First-principles data

crystal	symmetry	case	theory	mean NN distance [Å]	slab thickness between the outermost nuclei [Å]	min. internuclear distance [Å]
HfNb2IrO8 (010) surface	Cmmm	10.2 Å slab	DFT-r2SCAN	1.986	9.316	1.898
MgScNiCu	F-43m	(110) surface, 4.4 Å film	DFT-r2SCAN	2.469	2.420	2.392
CaNi2Cu4 (101) surface	I4/mmm	11.3 Å slab	DFT-r2SCAN	2.423	9.770	2.330
CsCl-type ThSe (110) surface	-	20.4 Å slab	DFT-r2SCAN	3.140	18.12	3.081